Calculated properties

1. tetragonal Na₂TlPSe₄ (space group I-42m): LDA formation energy -0.55 eV per atom
2. alpha-Mg₂C₃: vdW-DF3-opt1 formation energy 0.09 eV per atom; vs lab value: formation enthalpy = 79.5 kJ/mol, or 0.165 eV/atom (298 K)
3. trigonal Cd₄S₂SeTe (space group P3m1): PBEsol stiffness matrix element C44 12.72 GPa, isotropic Poisson ratio (VRH) 0.368, longitudinal acoustic velocity (polycrystalline average) 3.650 km/s, aggregate shear-wave velocity VS 1.667 km/s, Debye temperature from elastic constants 184.8 K
4. rhombohedral LiIn₂NbO₆ (space group R3): PBEsol effective mass of electrons 0.46 m0
5. trigonal In₅AlP₄As₂ (space group P3m1): HSE06 calculated Eg (direct) 1.097 eV
6. Ag3AuSe2 (space group R32): PBEsol density of states within about 0.2 eV of the Fermi energy 0.066 states/eV per atom, shear modulus (VRH average) 11.09 GPa, Hill-averaged Young's modulus 31.60 GPa, stiffness matrix element C11 72.27 GPa, stiffness matrix element C12 58.30 GPa, stiffness matrix element C13 58.40 GPa
7. orthorhombic NbIrSi₂ (space group Pmc2₁): r2SCAN total EPC strength λ 0.361, electronic MFP λe (T = 300 K) 4.669 nm
8. tetragonal Cr₂Ru₅Ir (space group I4/mmm): PBEsol+DMFT (remark: not the ground state) calculated bandgap 0.00 eV
9. monoclinic HgGa₂Se₂ (space group C2/m): r2SCAN calculated bandgap 1.59 eV
10. stannite Cu₂HgSnS₄, +1.5% (001) biaxial strain, out-of-plane dimension fixed: PBEsol (remark: without LO-TO splitting) maximum zone-center phonon frequency (no LO-TO splitting) 323 cm⁻¹
11. rhombohedral ordered InP₀.₇₅Sb₀.₂₅ (space group R3m): HSEsol average volume per atom 27.1 Å³/atom
12. HfZr3Hg2 (space group P4mm): MS-B86bl average volume per atom 22.1 Å³/atom
13. cubic FeMo₂Mn (space group F-43m): r2SCAN density of states within about 0.2 eV of the Fermi energy 0.907 states/eV per atom, average electron speed at the Fermi level 3.278 10⁵ m/s, spin polarization around the Fermi energy 35.17 %, largest atomic spin magnetic moment 2.683 μ_B
14. Hg4Br3Cl3I2 (space group Fmm2): r²SCAN+D3(BJ) mean Cl–neighbor distance (2 nearest neighbors) 2.560 Å
15. Pt3CuAl2 (space group P3m1): r2SCAN density of states within about 0.2 eV of the Fermi energy 0.449 states/eV per atom, shear modulus (VRH average) 51.13 GPa, Hill-averaged Young's modulus 139.9 GPa, stiffness matrix element C11 245.8 GPa, stiffness matrix element C12 136.7 GPa, stiffness matrix element C13 128.6 GPa
16. monoclinic In₄N₂PSb (space group Cm): SevenNet-l3i5 (machine-learned potential) Debye temperature from elastic constants 208.0 K
17. TaNbMoAl (space group P4mm): WC calculated bandgap 0.00 eV
18. 1T-TiS₂, strained +3.6% in shear between [1-100] and [11-20]: MS-PBEl calculated bandgap 0.00 eV; vs lab value: unstrained TiS2 (P-3m1): band gap = 0.2 eV (approximate, degenerate semiconductor)
19. monoclinic NiAg₂Cu₃ (space group P2/m): r2SCAN average volume per atom 13.2 Å³/atom
20. HfZr3Se6Te2 (space group P3m1), -1.5% biaxial strain in the (0001) plane: rVV10 density of states within about 0.4 eV of the Fermi energy 0.250 states/eV per atom, E_strain 4.499 meV per atom, ⟨σ∥⟩ (tension positive) -1.681 GPa
21. hexagonal LaAg₃Al₂ (space group P6/mmm): r²SCAN+SOC formation energy -0.28 eV per atom
22. trigonal KRhTe₂ (space group P-3m1): PBEsol orientationally averaged effective hole mass (harmonic average) 0.594 m0, shear modulus (VRH average) 25.43 GPa, Hill-averaged Young's modulus 64.42 GPa, stiffness matrix element C11 97.06 GPa, stiffness matrix element C12 34.15 GPa
23. Na2YAgI6 (space group R3): MACE-MPA-0 (machine-learned potential) formation energy -1.27 eV per atom
24. orthorhombic Hf₂Mo (space group Cmcm): HSE06 density of states within about 0.2 eV of the Fermi energy 0.763 states/eV per atom, shear modulus (VRH average) 53.19 GPa, Hill-averaged Young's modulus 140.0 GPa, isotropic Poisson ratio (VRH) 0.317, longitudinal acoustic velocity (polycrystalline average) 3.973 km/s, aggregate shear-wave velocity VS 2.058 km/s
25. tetragonal MgCdSc₈Zr₂ (space group I4/mmm), biaxially strained by -0.8% in the (110) plane: r2SCAN (remark: without LO-TO splitting) maximum zone-center phonon frequency (no LO-TO splitting) 270 cm⁻¹
26. CaZrGeO5 (space group P-1): SevenNet-l3i5 (machine-learned potential) formation energy -2.71 eV per atom
27. BaHfAs2 (space group P63/mmc): PBEsol average volume per atom 25.3 Å³/atom
28. Na2InLaIBr5 (space group P1): PBEsol compression modulus 15 GPa
29. orthorhombic Li₂S (space group Pnma), biaxially strained by -0.5% in the (100) plane: HSE06+BSE index of refraction at 589 nm (excitons included) 2.391
30. trigonal Ba₂ZnF₆ (space group P-3m1): r²SCAN+D4 formation energy -3.70 eV per atom
31. rhombohedral Sb₂S₂Se (space group R-3m): rev-vdW-DF2 (remark: without LO-TO splitting) maximum zone-center phonon frequency (no LO-TO splitting) 265 cm⁻¹
32. orthorhombic LaGaO₃ (space group Pnma), strained +1.5% in shear between [001] and [010]: HSE06 (remark: without LO-TO splitting) maximum zone-center phonon frequency (no LO-TO splitting) 710 cm⁻¹